Calculated properties

Task: estimate the r2SCAN result for Ni on Ti's site in tetragonal SrTiO3 (I4/mcm) (charge 0, atom: Sr with 12 O at 2.68 to 2.87 Å and 1 Ni at 3.33 Å, 3.3 Å from the defect).
Answer: Sr Bader charge q (ground state) 1.63 e and Bader charge difference Δq of Sr (defective minus pristine crystal) 0.00 e